{"formula": "zincblende ZnS", "case": "Si dopant on a S site (Si_S), at the chemical-potential limit giving the lowest formation energy, Δμ(Si) = 0 eV, Δμ(S) = -1.97 eV (elemental references)", "xc": "r2SCAN with HSE06 band edges", "remark": "not checked against measurements", "formation energy E_f of the defect with charge +2 for a Fermi level at the top of the valence band [eV]": 1.25, "formation energy E_f of the defect with charge +1 for a Fermi level at the top of the valence band [eV]": 1.87, "formation energy E_f of the defect with charge 0 for a Fermi level at the top of the valence band [eV]": 2.91, "formation energy E_f of the defect with charge -2 for a Fermi level at the top of the valence band [eV]": 7.32, "formation energy for E_F in the middle of the band gap [eV]": 2.91}
{"formula": "amorphous SiO2 with 4.1 OH per nm²", "case": "C atom (in a molecule with no bond to the surface; bonded to H, 2 C and Ru; one of 4 alike) of intact adsorbed tricarbonyl(1,3-cyclohexadiene)ruthenium, coverage 0.69 per nm²", "xc": "PBEsol ΔSCF on r2SCAN+rVV10 geometries", "remark": "not checked against measurements; one small patch, and a learned potential made the glass; the surface is metastable, as it has a lower form", "core-level C 1s binding-energy shift (relative to C bonded to H, 2 C and Ru in gaseous Ru(chd)(CO)3, a mean over 4 such atoms) [eV]": -0.74}